Simulation summary

Within DFT-r2SCAN, a self-trapped electron in GaAlO3 (R32) (remark: no self-trapped carrier was found) is found to have a polaron stabilization energy of 0.00 eV.

A self-trapped electron in ordered Ba₁.₅Ca₀.₅Si (Ibam, No. 72) was studied in DFT-r2SCAN (remark: no self-trapped carrier was found), where its polaron stabilization energy equals 0.00 eV.

Within r²SCAN+rVV10, a self-trapped hole in AlGaInSb₃ (Imm2, No. 44) (remark: no self-trapped carrier was found) is found to have a polaron stabilization energy of 0.00 eV.

A self-trapped electron in CeNa₂Sb₂S₆ (C2/m, No. 12) was studied in r²SCAN+rVV10, where its polaron stabilization energy equals 0.30 eV, its energy level below the conduction band minimum equals 0.56 eV and its lattice distortion energy equals 0.26 eV.

A self-trapped electron in C₇H₁₄N₂O₄ (P1̄, No. 2) was studied in r²SCAN+rVV10, where its polaron stabilization energy equals 0.85 eV, its energy level below the conduction band minimum equals 2.18 eV and its lattice distortion energy equals 1.33 eV.

Within r²SCAN+rVV10, a self-trapped electron in Sn₂BeMgAs₄ (I4̄, No. 82) (remark: no self-trapped carrier was found) is found to have a polaron stabilization energy of 0.00 eV.

A self-trapped hole in C12H10Dy2O16 (P-1) was studied in r²SCAN+rVV10, where its polaron stabilization energy equals 1.04 eV, its Et − Ev equals 2.92 eV and its lattice distortion energy equals 1.88 eV.

Within DFT-r2SCAN, a self-trapped electron in KCu3Te2 (C2/m) (remark: no self-trapped carrier was found) is found to have a polaron stabilization energy of 0.00 eV.

Within DFT-r2SCAN, a self-trapped hole in Nb₃AgO₈ (Ibam, No. 72) is found to have a polaron stabilization energy of 0.47 eV, an Et − Ev of 1.07 eV, a lattice distortion energy of 0.60 eV and a barrier height for site-to-site hopping of 0.17 eV.

A self-trapped electron in In2TiO5 (Pnma) was studied in DFT-r2SCAN (remark: no self-trapped carrier was found), where its polaron stabilization energy equals 0.00 eV.

Within DFT-r2SCAN, a self-trapped hole in delta-strontium metasilicate is found to have a polaron stabilization energy of 0.95 eV, an Et − Ev of 2.27 eV and a lattice distortion energy of 1.32 eV.

A self-trapped hole in zinc selenide was studied in DFT-r2SCAN (remark: no self-trapped carrier was found), where its polaron stabilization energy equals 0.00 eV.